First-principles data

Compound, Symmetry, Case, Functional, Remark, Result
BaCaCr2O8, "P-3m1, No. 164", "(10-12) surface plane, O-terminated, with CrO3 beneath, from the bulk band edges", HSE06 hybrid DFT, -, ionization potential 8.36 eV
clinopyroxene CaZnGe2O6, C2/c, Li on Ca's site, r2SCAN with HSE06 band edges, further charges may be stable, luminescence band width at 300 K for capture of an electron by the defect with charge 0 0.66 eV
Mo3S3I, "R-3, No. 148", "(01-12) surface plane, terminated by I (out of MoI), with S, Mo (out of MoI) and Mo beneath", r2SCAN meta-GGA, -, Δz of surface I (positive away from the slab center) 0.08 Å
Rb2CoF4, "I4/mmm, No. 139", "(114) surface plane, RbF-terminated, with a half layer of F and Co beneath, from the bulk band edges", HSE06 hybrid DFT, -, E_vac − E_CBM 0.62 eV
Zr2MoO6, P-1, "(201) surface, ending in Zr2MoO6 over Zr2MoO6", r2SCAN+U, -, site-projected magnetic moment of the outermost Mo atoms 0.49 μ_B
SrGeS3, C2/m, "(100) surface, ending in Sr over 2 S, from the bulk band edges", HSE06 hybrid DFT, -, E_vac − E_CBM 3.91 eV
CaGeO3 wollastonite, P-1, "(01-1) surface, ending in O over 2 O, from the bulk band edges", HSE06 hybrid DFT, -, E_vac − E_CBM 2.82 eV
argutite (germania), -, Va(Ge)–F(O) complex, r2SCAN meta-GGA, F_O–v_Ge can rearrange into a lower defect, minimum computed energy of the pair at 3.35 Å relative to the pair at its shortest separation (total charge -3) 1.46 eV; minimum computed energy of the pair at 3.45 Å relative to the pair at its shortest separation (total charge -3) 1.50 eV; minimum computed energy of the pair at 3.93 Å relative to the pair at its shortest separation (total charge -3) 1.62 eV; minimum computed energy of the pair at 4.33 Å relative to the pair at its shortest separation (total charge -3) 1.35 eV; minimum computed energy of the pair at 4.41 Å relative to the pair at its shortest separation (total charge -3) 1.42 eV
CdZn4Te4S, "Imm2, No. 44", "point defect Va(Te)[0], site 4d at 0 0.1 0.3, Te-rich", r2SCAN+rVV10, -, defect formation energy 3.15 eV
τ7-Fe2Al3Si3, -, Ga as a dilute alloying solute, r2SCAN meta-GGA, it replaces Si, enthalpy of dissolution per solute atom at saturation 0.26 eV; ΔV 2.9 Å³ per solute atom
Al4SnO7, "Pmn21, No. 31", "point defect N(O), site 4b at 0.22 0.36 0.17, in the growth that favours it most", r2SCAN with HSE06 band edges, further charges may be stable, formation energy ΔE_f with the Fermi level at the center of the bandgap 2.49 eV
ThRu3C, "Pm-3m, No. 221", -, r2SCAN meta-GGA, -, average volume per atom 14.9 Å^3/atom
Cu2AlBS4, I-4, "Gd on Cu's site, site 2c at 0 0.5 0.25", HSE06 hybrid DFT, 4f levels left out, (-/2-) CTL above the VBM 2.81 eV; (-/2-) CTL below the CBM 0.19 eV
YNiP, "P63/mmc, No. 194", "(10-14) surface plane, NiP-terminated, with 2 Y beneath", r2SCAN meta-GGA, -, surface energy per unit area 1.44 J/m2
lithium hexafluoroaluminate (Li3AlF6), "Pna21, No. 33", point defect F(i), r2SCAN with HSE06 band edges, -, 0–0 transition energy for electron capture starting from charge state 0 7.76 eV; Franck-Condon shift d_FC for capture of an electron by a center of charge 0 3.45 eV; PL band maximum ħω_max for radiative capture of a CBM electron in charge state 0 4.31 eV; luminescence band width at 300 K for capture of an electron by the defect with charge 0 1.16 eV
AlAs, -, "Li migration by the interstitial mechanism, zinc-blende, charge +1", CCSD(T) embedded in RPA+, -, 3D migration barrier 0.71 eV
rhodium silicide (RhSi), "P21/c, No. 14", "(010) surface plane, RhSi-terminated, with RhSi beneath", r2SCAN meta-GGA, -, scalar surface stress ½ Tr f (positive if tensile) 2.9 N/m
double perovskite strontium nickel tungstate, "I4/m, No. 87", "(100) surface plane, O-terminated, with O beneath", r2SCAN+U, -, site-projected magnetic moment of the outermost Ni atoms 1.60 μ_B
FeSbSe, P21/c, Cl on Se's site, r2SCAN with HSE06 band edges, -, 0–0 transition energy for hole capture starting from charge state 0 0.59 eV; Franck–Condon shift for hole capture at charge 0 0.15 eV; mean phonon energy of the q → q + 1 hole-capture transition with q = 0 29 meV; lower bound on the Huang–Rhys factor S for hole capture in charge state 0 5.2; classical barrier for nonradiative hole capture in charge state 0 0.31 eV; photoluminescence peak energy for radiative recombination of a valence-band hole with the defect in charge state 0 0.43 eV
hafnia (HfO2), "Pca21, No. 29", Zr(Hf)–Sc(Hf) complex, HSE06 hybrid DFT, the host may rearrange around Sc_Hf(+1), pairing energy for Fermi level at the host's own trapped hole's level (positive means attraction) -0.04 eV
diamond-cubic carbon, -, "Au(i) diffusion, singly negative", CCSD(T) embedded in RPA+, The program warned of embedding_orbital_count_uncertain, 3D migration barrier 7.62 eV
BaPt2Si2, "C2/c, No. 15", "(31-3) surface plane, BaPt2Si-terminated, with 2 Si beneath", r2SCAN meta-GGA, -, Δz of surface Ba (positive away from the slab center) -0.08 Å; Δz of surface Si (positive away from the slab center) -0.10 Å
scheelite-type scandium vanadate, "I41/a, No. 88", point defect Mg(Sc), r2SCAN with HSE06 band edges, -, (+/-) CTL above the VBM 0.89 eV; (+/-) CTL below the CBM 3.08 eV
Ba3Sc4O9, "R-3, No. 148", "(01-12) surface plane, O-terminated, with Ba beneath, from the bulk band edges", r2SCAN meta-GGA, -, E_vac − E_CBM 0.39 eV
GdVxAl1−xO3 (x = 0.875), "Pnma, No. 62", substitutionally disordered alloy, HSE06 hybrid DFT, -, calculated VBM–CBM gap 2.32 eV
LiTiF5, "C2/c, No. 15", point defect Al(Ti), r2SCAN with HSE06 band edges, further charges may be stable, 0–0 transition energy for electron capture starting from charge state 0 2.93 eV; Franck-Condon shift d_FC for capture of an electron by a center of charge 0 2.22 eV; mean phonon energy ħω for electron capture at q = 0 64 meV; lower-bound estimate of the Huang–Rhys parameter S for electron trapping in charge state 0 34.7; classical barrier for nonradiative electron capture in the 0 charge state 0.06 eV
Sr2Mn(PO4)(P2O7), "P21/c, No. 14", "(001) surface plane, terminated by a half layer of O, with a half layer of O and P beneath", r2SCAN+U, -, filled surface-state level above E_v 0.15 eV; unoccupied surface-state depth (E_c − E_ss) 0.22 eV; scalar surface stress ½ Tr f (positive if tensile) 2.2 N/m
CaSi(BO3)2, "R-3, No. 148", "point defect Si(B), in the growth that favours it most", r2SCAN with HSE06 band edges, -, formation energy ΔE_f with the Fermi level at the center of the bandgap 1.06 eV
pyrochlore bismuth iridate, -, -, r2SCAN meta-GGA, -, formation energy -1.11 eV atom⁻¹
Ag2Ga2Te3Se, "C2, No. 5", "point defect Si(Ga), in the growth that favours it most", r2SCAN+rVV10 with HSE06 band edges, further charges may be stable, defect formation energy at the valence band maximum (q = +1) 0.16 eV; defect formation energy at the valence band maximum (q = -1) 2.47 eV
Bi2Cr3O8, "P63mc, No. 186", "point defect Va(Bi)[0], site 2b at 1/3 2/3 0, Bi-rich", r2SCAN+U, -, formation energy of the unrelaxed defect 5.06 eV; change in net magnetic moment -3 μ_B
C12H10Mn2N4O10, P21/c, -, r2SCAN+rVV10, -, "single-layer thickness (outermost atoms, center to center) 8.15 Å; bulk interlayer spacing 6.29 Å; distance of closest approach between atoms of different layers 1.78 Å"